First-principles data

intermetallic ScZrTaV in Pmm2, +1.5% biaxial strain in the (001) plane
functional: DFT (PBEsol)
longest distance from V to its first shell of neighbours: 3.410 Å
strain normal to the (001) plane: -1.482 %

titanium vanadium silicide (TiVSi2) in Pmm2, -1.2% biaxial strain in the (010) plane
functional: r2SCAN meta-GGA
longest distance from V to its first shell of neighbours: 2.864 Å
strain normal to the (010) plane: 1.253 %

HfTiV2O8 in Imm2
functional: DFT-LDA
longest distance from V to its first shell of neighbours: 1.967 Å

vanadium tungsten silicide (VWSi4) in C2/m, +3% biaxial strain in the (001) plane
functional: DFT (PBE)
longest distance from V to its first shell of neighbours: 2.703 Å
strain normal to the (001) plane: -1.799 %

hafnium vanadium oxide (HfV3O8) in Pmmm, +1.5% biaxial strain in the (001) plane
functional: DFT (PBEsol)
longest distance from V to its first shell of neighbours: 2.020 Å
strain normal to the (001) plane: -0.671 %

ruthenium vanadium oxide (RuVO4) in Cmmm, +1.5% biaxial strain in the (001) plane
functional: DFT (PBEsol)
longest distance from V to its first shell of neighbours: 1.911 Å
strain normal to the (001) plane: -1.339 %

vanadium niobium oxide (VNbO4) in Cmmm, -1% biaxial strain in the (100) plane
functional: DFT (PBE)
longest distance from V to its first shell of neighbours: 1.987 Å
strain normal to the (100) plane: 0.345 %

Li2VSe2 in Fmm2, -1% biaxial strain in the (001) plane
functional: DFT (PBEsol)
longest distance from V to its first shell of neighbours: 2.498 Å
strain normal to the (001) plane: 0.860 %